V4Mo3Sn in P4/mmm; DFT (r2SCAN); first-neighbor distance r(V–Mo) 2.63 angstrom; first-neighbor distance r(V–Sn) 2.75 angstrom
La2ZrRh4Sb3 in P-4m2; DFT (r2SCAN); first-neighbor distance r(Rh–Sb) 2.60 angstrom; first-neighbor distance r(Zr–Rh) 2.67 angstrom; first-neighbor distance r(La–Sb) 3.34 angstrom
Tl5S2Br in I4/mcm; r2SCAN+rVV10; first-neighbor distance r(Tl–S) 2.94 angstrom; first-neighbor distance r(Tl–Br) 3.25 angstrom
Li2RuO4 in P4_122; DFT (r2SCAN); first-neighbor distance r(Ru–O) 1.80 angstrom; first-neighbor distance r(Li–O) 1.95 angstrom
BiSn4Se7 in Cm; r2SCAN+rVV10; first-neighbor distance r(Sn–Se) 2.67 angstrom; first-neighbor distance r(Bi–Se) 2.77 angstrom
Rb2YNpTe4 in P2/m; r2SCAN+rVV10; first-neighbor distance r(Y–Te) 3.11 angstrom; first-neighbor distance r(Np–Te) 3.16 angstrom; first-neighbor distance r(Rb–Te) 3.60 angstrom
Mg2Rh5SnP2 in P4/mbm; DFT (r2SCAN); first-neighbor distance r(Rh–P) 2.32 angstrom; first-neighbor distance r(Mg–P) 2.67 angstrom; first-neighbor distance r(Rh–Sn) 2.74 angstrom
Ba2SrYSe4 in P2/m; r2SCAN+rVV10; first-neighbor distance r(Y–Se) 2.94 angstrom; first-neighbor distance r(Sr–Se) 3.07 angstrom; first-neighbor distance r(Ba–Se) 3.20 angstrom
RbHg2GaF8 in P-1; DFT (r2SCAN); first-neighbor distance r(Ga–F) 1.87 angstrom; first-neighbor distance r(Hg–F) 2.09 angstrom; first-neighbor distance r(Rb–F) 2.82 angstrom
MnAuSe2 in Ibam; r2SCAN+rVV10; first-neighbor distance r(Mn–Se) 2.43 angstrom; first-neighbor distance r(Au–Se) 2.46 angstrom
Sr2AlSn in P2_1/m; DFT (r2SCAN); first-neighbor distance r(Al–Sn) 2.80 angstrom; first-neighbor distance r(Sr–Al) 3.46 angstrom
NH4LiPO3F in P2_1/c; r2SCAN+rVV10; first-neighbor distance r(N–H) 1.03 angstrom; first-neighbor distance r(P–O) 1.51 angstrom; first-neighbor distance r(P–F) 1.60 angstrom; first-neighbor distance r(Li–O) 1.89 angstrom